| Formula | Space group | System | Method | Work function Φ [eV] |
|---|---|---|---|---|
| Ti6C5O | C2/m | (010) surface, 13.6 Å film | LDA | 4.0 |
| AlFeNi4 | C2/m | (100)-oriented surface, 3.8 Å thick | r2SCAN | 4.2 |
| Au3Zr | Pmmn | (100)-oriented surface, 9.6 Å thick | mBEEF | 4.8 |
| CoSiTi | P21/m | (010)-oriented surface, 3.6 Å thick | vdW-DF2 | 3.7 |